Simulation summary

reaction Ru(cymene)* + O* → Ru(cyclo[C(CH(CH3)2)CHCHC(CH2)CHCH])* + OH* on Ru(0001), cymene: p-cymene / optB88-vdW//rev-vdW-DF2 (remark: this method puts whole depositions too far uphill) / ΔE of reaction with adsorbates at infinite separation 0.50 eV
aqueous HF etch reaction that breaks the Ga-O bond of [Ga(OH)$_{3}$-OSi(OH)$_{3}$]⁻ (Ga-silicate model cluster), with 3 extra explicit water molecules and 1 M etchant, route where the new group first attaches to the metal / B3LYP-D4/C-PCM (remark: this method missed its lab check; the metal has fewer neighbors than in many solids, so may react far more easily than its film; the metal may hold too few waters; ωB97M-V's barriers on metals are below measured ones; forms with a further bridge, which can be much lower, were left out) / free energy rise between the two structures that determine the ωB97M-V barrier (25 °C) 53.0 kJ/mol
Sr in place of Al at the 180° domain wall on (11-20) in wurtzite AlN, the armchair inversion boundary, charge -1, one defect per 107 Å² of wall / PBEsol on r²SCAN+rVV10 geometries (remark: not checked against measurements; uncorrected for its images' field, which can attract the wall) / absolute value of the defect energy difference between the two domains 0.000 eV
amorphous phase of In-Ga-Zn-O with 4:1:1 cation stoichiometry, O atom (bonded to 3 In and 1 Zn; 2.57 Å from the defect) at an O vacancy holding one H (charge -1; as H on metal; the missing O was bonded to 4 In; nearest metals Ga at 1.7 Å, In at 1.7 Å, In at 1.8 Å, In at 3.2 Å and Zn at 3.6 Å) / HSE06 on r²SCAN geometries (remark: such values missed their lab check; a learned potential made the glass; it may ionize in a larger cell; metals trap two of the electrons, and in HSE06 such forms are almost never as stable as charge +1) / C_Q(¹⁷O) 1.59 MHz